Computed values

When an F atom (bonded to W; one of 6 alike) of intact adsorbed WF6 on amorphous Al2O3 with 7.2 OH per nm² (coverage 0.90 per nm²) is calculated with PBEsol ΔSCF on r2SCAN+rVV10 geometries (remark: its lab check passed, but had no case like this; one small patch, and a learned potential made the glass; the surface is metastable, as it has a lower form; a bond of the surface opens; less sure, as electrons probably drifted into a level that the hole pulls down), the core-level F 1s binding energy (from the vacuum level of the adsorbate-free surface, calibrated to one measured line) is 690.86 eV.

We ran PBEsol ΔSCF on r2SCAN+rVV10 geometries on an F atom (bonded to C, and to Mo of the surface; one of 3 alike) of intact adsorbed hexafluorobutadiene on Mo(110), with half a layer of O in threefold hollows (2×1) (coverage 0.89 per nm²) (remark: its lab check passed, but had no case like this; a bond of the surface opens) and found that its core-level F 1s binding energy (from the Fermi level, calibrated to one measured line) is 685.94 eV.

We ran HSE06 ΔSCF on r2SCAN+rVV10 geometries on an F atom (bonded to Hf of the surface) of reacted hexafluorobutadiene (split into C4F5 (on Hf and O) and F (on Hf)) on pristine (-111) facet of m-HfO2 (θ = 0.76 nm⁻²) (remark: its lab check passed, but had no case like this; other products may be lower) and found that its core-level F 1s binding energy (from the vacuum level of the adsorbate-free surface, calibrated to one measured line) is 688.66 eV.

We ran PBEsol ΔSCF on r2SCAN+rVV10 geometries on an F atom (bonded to Si of the surface) of reacted F2 (split into FHO (with OH from the slab, with no bond to the surface) and F (on Si)) on α-quartz SiO2(0001) with a geminal silanol density of 9.7 nm⁻² (θ = 0.70 nm⁻²) (remark: its lab check passed, but had no case like this; other products may be lower) and found that its core-level F 1s binding energy (from the vacuum level of the adsorbate-free surface, calibrated to one measured line) is 692.52 eV.